First-principles data

Crystal & Space group & System & Functional & Remark & Result \\
\hline
Hg5O4Cl2 & Ibam & S substituting for O, 1 in 16 & HSE06 & - & computed maximum bandgap in the neighbourhood of the Fermi energy 1.529 eV; computed energy separation between the highest filled and lowest empty states 1.529 eV \\
HfZr3Ti4N8 & R3m & - & PBEsol & - & enthalpy of formation -1.88 eV atom⁻¹ \\
ordered Hg0.4Zn0.6Se0.4S0.2Te0.4 & #8 & - & r2SCAN & doubtful & harmonic average of the effective mass of holes over crystal directions 0.150 m_0 \\
KBiS2 & P-3m1 & (10-10) surface, 10.5 Å film & HLE17 & - & EA 4.07 eV \\
Ba4 La1 O5 & #79 & (100)-oriented surface, 8.5 Å film & r2SCAN & - & mean NN distance 2.425 Å; separation of the film's two opposite outermost atomic planes 8.326 Å; closest atom–atom distance 2.248 Å \\
ordered LaPdSi0.5Ge1.5 & #38 & - & PET-OMat-S (machine-learned potential) & - & V/N 21.1 Å³ per atom \\
F6 Mg1 Pd1 & #148 & (10-10)-oriented surface, 4.3 Å film & r2SCAN & - & E_surf 0.84 J/m2 \\
NaAg3ZrSe4 & P-43m & - & MACE-MPA-0 (machine-learned potential) & - & V/N 28.6 Å³ per atom \\
Cr1 N3 Sr2 & #2 & (001)-oriented surface, 6.0 Å film & HSE06 & - & valence band maximum below the vacuum level 3.89 eV \\
ordered MgGa4.5Al0.5 & #123 & neutral Ga vacancy (site 1 of 4), 24-atom cell & SCAN+rVV10 & - & DOS near E_F (about ±0.4 eV) 0.361 states/eV per atom \\
La2 O2 Pb1 Sn1 & #99 & - & TM & - & enthalpy of mixing ΔH_mix from the P4/nmm end members LaSnO and LaPbO 3.172 meV/atom \\
Y3Co2Ni & P4/mmm & - & PET-OMat-S (machine-learned potential) & - & C44 32.55 GPa; Poisson's ratio (Hill) 0.308; longitudinal wave velocity of the polycrystalline aggregate 4.574 km/s; shear sound speed (polycrystalline) 2.408 km/s; Debye temperature (elastic) 300.7 K \\